CuTi2Te4 (I41/amd, tetragonal), point defect Hf_Ti, 1 in 8 by r²SCAN => unit cell dimension a 8.071 angstrom, c-axis lattice parameter 11.41 angstrom, average bond length at the dopant site (6 nearest neighbors) 2.871 angstrom, change in cell volume per atom 1.289 %
Sc5ZrAu4 (P4/mmm) by r²SCAN+D3(BJ) => density of states N(E) averaged over approximately E_F ± 0.2 eV 0.782 states/eV per atom
Ti2NbPd (P4/mmm, tetragonal) by PET-OMat-S (machine-learned potential) => C44 56.27 GPa, Voigt-Reuss-Hill Poisson ratio ν_VRH 0.371, longitudinal sound speed in the polycrystalline material 5.175 km/s, transverse acoustic velocity v_T in polycrystalline form 2.345 km/s, Debye characteristic temperature from elastic data 308.5 K
Rh4Pd (Immm, orthorhombic) by r²SCAN => unit cell dimension a 2.704 angstrom, unit-cell edge length b 3.812 angstrom, c-axis lattice parameter 13.53 angstrom, mass per unit volume 12.34 g/cm^3, average distance from each atom to its closest neighbor 2.668 angstrom, average distance between Rh and its 12 nearest neighbours 2.698 angstrom
VNi5 (C2/m, monoclinic) by SevenNet-0 (machine-learned potential) => ΔE_f -0.18 eV per atom
La2Ag3CuAl4 (P-4m2, tetragonal) by GGA-PBEsol => ΔE_f -0.36 eV per atom
Zr4AuIn3 (P4/mmm, tetragonal), point defect Hf_Zr (next to 8 In and 4 Zr), 1 in 16 by r²SCAN+SOC (remark: doubtful: it includes the strain energy of another functional's geometry) => energy of substitution 0.38 eV
Ti4MnCu (P4/mmm, tetragonal) by HISS => density of states N(E) averaged over approximately E_F ± 0.4 eV 0.678 states/eV per atom
double perovskite Sr2CeIrO6, point defect Sr_Ir^{×}, 40-atom cell by r²SCAN => density of states N(E) averaged over approximately E_F ± 0.4 eV 0.224 states/eV per atom, spin polarization P close to the Fermi level -85.17 %, net spin magnetic moment per cell 5 μ_B, max. atomic spin moment m_s 1.053 μ_B
Mo3WSi4Ge4 (Immm) by GGA-PBEsol => ΔE_f -0.35 eV per atom
La2Y2BiSb (Imma, orthorhombic) by HSE => compression modulus 58 GPa
MgYAuCu (F-43m, cubic), (110) surface, 4.7 Å film by r²SCAN+D3(BJ) => density of states N(E) averaged over approximately E_F ± 0.2 eV 0.904 states/eV per atom